Simulation summary

r2SCAN meta-GGA predicts that Ta5Ga2Sn (Fmmm) has a nearest-neighbour spacing d(Ta–Ta) of 2.53 Å, a nearest-neighbour spacing d(Ga–Ga) of 2.58 Å, a shortest Ta–Ga distance of 2.66 Å and a shortest Ta–Sn distance of 2.83 Å.